At the PET-MAD-S 1.6 (machine-learned potential) level, ordered TaW4.5Mo0.5 (10-10) (P-3m1, No. 164) (film thickness 11.6 Å) shows a surface energy of 3.64 J/m2.
According to PBEsol, an O_{i}^0 center in Ti3GeO8 (P-4m2, No. 115) (pure-element reservoirs, 48-atom supercell) has a defect formation energy of 1.03 eV.